Zr2SSeTe2 (space group P3m1) | r²SCAN | DOS within ~0.2 eV of EF 0.122 states/eV per atom
AgSc2Au (space group Fm-3m), cell parameters taken from MgSc2Au | PBEsol | DOS within ~0.2 eV of EF 0.818 states/eV per atom | ⟨vF⟩ 4.048 10⁵ m/s | direction-averaged ωp 4.420 eV | ⟨ρλ⟩ (orientational average) 12.06 10⁻¹⁶ Ω m²
Mo2RhCo (space group Pmmm), uniaxial [001] strain of +3.6%, laterally clamped | SCAN+rVV10 | DOS within ~0.2 eV of EF 0.585 states/eV per atom | ⟨vF⟩ 4.864 10⁵ m/s
Ru7Al2 (space group P-3m1), cell parameters taken from Fe7Al2 | HSE03 | DOS within ~0.2 eV of EF 0.482 states/eV per atom | spin polarization near EF 9.60 % | largest atomic spin magnetic moment 1.908 Bohr magnetons